Within PBEsol, a neutral V-on-Ta antisite (next to 1 Hf, 3 Ta and 12 V) in HfTa3V8 (P3m1) (36-atom cell) is found to have a near-Fermi-level density of states (DOS, window half-width ≈ 0.4 eV) of 1.176 states/eV per atom.